Ta6V6PdPt3 (space group R3); MACE-MPA-0 (machine-learned potential) (remark: without LO-TO splitting); highest phonon wavenumber at q = 0 (without LO–TO splitting) 214 cm⁻¹
carbon dioxide (space group Pnma); r2SCAN0; calculated bandgap 9.49 eV
FeV2Si2 (space group P4/mbm); DFT-LDA; reflectance at 589 nm 47.50 %; refractive index n (λ = 589 nm) 2.944; optical constant k at λ = 589 nm 2.622; refractive index n (λ = 193 nm) 2.540; optical constant k at λ = 193 nm 1.683
Li2Ge2Se3 (space group C2/m); PET-MAD-S 1.6 (machine-learned potential) (remark: without LO-TO splitting); highest phonon wavenumber at q = 0 (without LO–TO splitting) 398 cm⁻¹
Mo2IrCo5 (space group Amm2); DFT-LDA; density of states within about 0.2 eV of the Fermi energy 1.018 states/eV per atom; degree of spin polarisation around E_F 3.91 %; highest spin moment of any atom 0.337 μB
Sc4FePd (space group P4/mmm), at the lattice parameters of Sc4FeCo; GGA-PBEsol; density of states within about 0.2 eV of the Fermi energy 0.874 states/eV per atom
Gd2Sc2O (space group P4/mmm), at 8 GPa; r²SCAN; magnetic moment 2.90 μB per atom
Al2B3N3P2 (space group I-4m2); rSCAN; density of states within about 0.2 eV of the Fermi energy 0.218 states/eV per atom
C10H6Cl2AgI4N2 (space group P-1), at the lattice parameters of C10H6Cl2CuI4N2; rVV10 (remark: doubtful: the cells may be in different spin or electronic states, so their differences needn't come from the stated change); calculated bandgap 0.00 eV
La4AsPTe2 (space group Pmm2); r²SCAN; cell length a 4.395 Å; cell parameter along the b axis 6.320 Å; length of lattice vector c 9.076 Å; ρ 6.038 g/cc; average nearest-neighbor distance ⟨d_NN⟩ 3.037 Å; minimum first-shell coordination distance d_min of As 3.001 Å
C5H4N2O3Se2 (space group P-1); rVV10; E_f -0.37 eV atom⁻¹
LaPt12B6 (space group R-3m); GGA-PBEsol; volume 13.7 A^3/atom